DFT results

| crystal | case | theory | remark | initial-state Si 2p binding-energy shift from the perfect crystal (one atom 2.2 Å from the defect's centre) [eV] | initial-state Si 2p binding-energy shift from the perfect crystal (mean over 2 atoms 2.3 Å from the defect's centre) [eV] | initial-state Si 2p binding-energy shift from the perfect crystal (mean over 2 atoms 3.2 Å from the defect's centre, the lower in value of 2 sorts there) [eV] | initial-state Si 2p binding-energy shift from the perfect crystal (mean over 2 atoms 3.2 Å from the defect's centre, the higher in value of 2 sorts there) [eV] |
|---|---|---|---|---|---|---|---|
| 4H-SiC | vacancy on the C sublattice paired with Al replacing Si (VC–AlSi), 4H host, complex of charge -1 spanning the C site (4 Si atoms 1.88–1.90 Å away) and the Si site (4 C atoms 1.88–1.89 Å away) | DFT-r2SCAN | such values missed their lab check; the ground state's spin is unsure; the frozen core may make Si's shifts 10 to 20% too large | -1.03 | -0.11 | -0.54 | -0.48 |